Task: estimate the GGA-PBEsol result for RhCo6Pd (Amm2).
Answer: density of states within about 0.4 eV of the Fermi level 0.974 states/eV per atom, spin polarisation near the Fermi level -34.27 % and largest spin moment on one atom 1.722 μB